{"compound": "cubic boron arsenide", "system": "H_i-As_B associate, charge -1, C3v symmetry, local vibrational mode: the 2nd highest of 2, a bend or wag of H across its bond to As, 2-fold degenerate", "method": "HSE06 at r²SCAN's lattice", "harmonic wavenumber (64-site cell, one k-point) [cm-1]": 995}
{"compound": "pristine Co(0001)", "system": "C atom (in CH3; bonded to 3 H, and to 3 Co of the surface) of the adsorbed product of the step GaMe3 → GaMe2* + Me*, adsorbate coverage of 1.19 per nm²", "method": "r²SCAN ΔSCF on r²SCAN+rVV10 geometries", "remark": "its lab check passed, but had no case like this; the product may have lower forms", "core-level C 1s binding energy (from the Fermi level, calibrated to one measured line) [eV]": 283.77}
{"compound": "amorphous In-Ga-Zn oxide (In:Ga:Zn = 5:1:6)", "system": "Zn atom (bonded to 4 O; 3.50 Å from the defect) at an O vacancy (charge +2; the missing O was bonded to 1 In and 2 Zn; nearest metals In at 2.2 Å, Zn at 2.7 Å, Zn at 2.8 Å, Zn at 2.8 Å and Zn at 3.0 Å)", "method": "r2SCAN", "remark": "such values missed their lab check; a learned potential made the glass; includes a lasting rearrangement of the glass", "quadrupole coupling C_Q of ⁶⁷Zn [MHz]": 33.8, "field-gradient asymmetry η": 0.28}
{"compound": "AlCl3 adsorbed on Al/Ni-terminated NiAl(110) precovered with 2.4 acac per nm²", "system": "1.64 nm² cell, acac: acetylacetonate", "method": "rev-vdW-DF2", "remark": "this method missed its lab check on clean surfaces", "adsorption energy (negative if bound) [eV]": -1.74}
{"compound": "hydrogen interstitial (H_i) in a-In-Ga-Zn-O with In:Ga:Zn = 2:3:1", "system": "structure 6, 174 atoms per cell", "method": "r²SCAN + transition-state theory", "remark": "a learned potential made the glass; not checked against measurements", "ratio of the proton's diffusivity to the deuteron's (at 100 °C)": 2.4, "ratio of the proton's diffusivity to the deuteron's (at 200 °C)": 1.8, "ratio of the proton's diffusivity to the deuteron's (at 300 °C)": 1.6, "ratio of the proton's diffusivity to the deuteron's (at 400 °C)": 1.4}
{"compound": "reaction Hf(CH3O)(MeCp)2(CH3)* → Hf(cyclo[C(CH2)CHCHCHCH])(CH3O)(MeCp)(CH3)* + H* on Si-terminated HfSi(210) (axes b < c < a)", "method": "harmonic transition-state theory on r²SCAN+rVV10//rev-vdW-DF2", "remark": "the same calculation in rev-vdW-DF2 missed its lab check on barriers; an adsorbate's ring lies on the surface, and has nearly left its metal", "log10 of the backward rate constant in s⁻¹ (300 °C, per site at unit coverages)": 4.2}
{"compound": "reaction Al(C2H5)2* + ZrI4* → Al(C2H5)2I* + ZrI3* on D0₂₃-structured ZrAl3(110) with Al termination", "method": "rev-vdW-DF2", "remark": "a reactant or product has no intact minimum", "Zr-I distance in the transition state (breaking bond) [Å]": 4.61, "Al-I distance in the transition state (forming bond) [Å]": 3.12, "magnitude of the transition state's imaginary frequency (rigid slab) [cm-1]": 22, "net Bader charge on the adsorbate in the transition state [e]": -1.58}
{"compound": "BBr3 + SiHCl → BBr2SiHBrCl (insertion, gas phase)", "method": "collision theory for hard spheres 5 Å across", "remark": "not checked against measurements; no saddle was found, and the real rate may be far lower; may be far slower at low pressure", "log10 of an upper bound on the rate constant in cm³ molecule⁻¹ s⁻¹ (100 °C, high-pressure limit)": -9.5, "log10 of an upper bound on the rate constant in cm³ molecule⁻¹ s⁻¹ (200 °C, high-pressure limit)": -9.5, "log10 of an upper bound on the rate constant in cm³ molecule⁻¹ s⁻¹ (300 °C, high-pressure limit)": -9.4, "log10 of an upper bound on the rate constant in cm³ molecule⁻¹ s⁻¹ (400 °C, high-pressure limit)": -9.4}
{"compound": "V_N + 2H defect close to the interface of Si3N4 on the polar faces of Al0.25Ga0.75N", "system": "in the Al0.25Ga0.75N layer, 1.4 Å from its metal-polar (0001) boundary with Si3N4 (interface 1)", "method": "HISS", "remark": "one site in one model; not checked against measurements", "binding energy (positive if bound) relative to 2 free H atoms (charge -1 before and after) [eV]": 3.98, "binding energy (positive if bound) relative to 2 free H atoms (Fermi level at the CBM of Al0.25Ga0.75N) [eV]": 3.98}
{"compound": "α-Al2O3 (1-102) surface without adsorbates", "system": "etch step Cl2(g) → Cl (on 1 Al) + Cl (on 1 O) (Cl2 breaking its Cl-Cl bond), computational cell spanning 1.22 nm² in the surface plane", "method": "r²SCAN+rVV10", "remark": "charges from the smooth valence density", "total Bader charge of the atoms that came from the gas (at the transition state) [e]": -0.40, "total Bader charge of the atoms that came from the gas (with the products adsorbed) [e]": -0.61}
{"compound": "reaction Ru(dmbd)(CO)3* → Ru(dmbd)(CO)2* + CO* on Al-terminated RuAl(100) precovered with 14.9 Al per nm²", "system": "1.61 nm² cell, dmbd: 2,3-dimethylbutadiene", "method": "r²SCAN+rVV10//rev-vdW-DF2", "remark": "the same calculation in rev-vdW-DF2 missed its lab check on clean surfaces' barriers; the surface itself rearranges; an adsorbed state may be short-lived; the saddle has no imaginary mode on a rigid slab; the layer is metastable; the saddle is mainly another motion than the bond's breaking", "activation barrier from the adsorbed reactant [eV]": 0.84}
{"compound": "diffusion of the pair of substitutional Cu and a vacancy on Rh sites along the Σ5 (310)[001] symmetric tilt grain boundary in CsCl-type RhAl", "method": "RPBE", "remark": "not checked against measurements", "migration barrier (along [001]) [eV]": 1.84, "migration barrier (along [1-30]) [eV]": 4.22, "migration barrier in the easiest direction minus the bulk's [eV]": -1.26, "migration barrier in the easiest direction minus the bulk's, plus the segregation energy [eV]": -2.51}
{"compound": "ceria (cerium dioxide)", "space_group": "Fm-3m, no. 225", "system": "Co_i center", "method": "r²SCAN with HSE06 band edges", "remark": "a lower state may be missing; less sure for a partly filled d or f shell; r2SCAN misplaces the host's 4f levels; the host's gap may be too narrow", "transition level above valence band (+4/+2) [eV]": 0.79, "transition level below conduction band (+4/+2) [eV]": 2.84, "transition level above valence band (+2/+1) [eV]": 2.68, "transition level below conduction band (+2/+1) [eV]": 0.95}
{"compound": "α-cristobalite SiO2(101) slab bearing 4.9 single silanols (≡Si-OH) per square nanometer of surface", "system": "band of the Hf-O stretch of OH bonded to Hf (mixed with the bend of OH bonded to Hf; the lower in wavenumber of 2 such; one mode per cell) at the reacting site before the step O-Hf(C5H5)(OH)2* + H2O → O-Hf(OH)3* + CpH (earlier: HfCp(NMe2)3 binds at O-H and loses NMe2 as HNMe2, then H2O replaces the grafted group's NMe2 with OH, releasing HNMe2 (twice)), cell covering 1.6 square nanometres", "method": "r²SCAN+rVV10", "remark": "such values missed their lab check in r2SCAN+rVV10; less sure, as it couples to atoms that were held", "harmonic wavenumber [cm-1]": 603}
{"compound": "c-boron nitride", "system": "B_N center, charge +3, spin 1/2, about C1 symmetry, nucleus: B with 3 N at 1.52 to 1.57 Å and 1 B at 1.74 Å, 1.74 Å from the atom with the most spin", "method": "HSE06", "remark": "this charge is never the stable one; in a test radical the isotropic part was over 25% off the all-electron value", "isotropic ¹¹B hyperfine coupling a [MHz]": 44.9, "axial ¹¹B hyperfine coupling b (A∥ = a + 2b) [MHz]": 18.0}
{"compound": "monoclinic HfO2", "space_group": "P21/c", "system": "Ta on Hf's site next to interstitial H, charge -1, spin 1/2, about C1 symmetry, nucleus: Ta with 1 H at 1.79 Å and 7 O at 2.07 to 2.31 Å, part of the defect and with the most spin", "method": "HSE06", "remark": "transition-metal guests' couplings missed their lab check; the orbital term is left out, and may be large; the isotropic part lacks core polarization; in a test radical the isotropic part was over 25% off the all-electron value", "axial ¹⁸¹Ta hyperfine coupling b (A∥ = a + 2b) [MHz]": -70.0}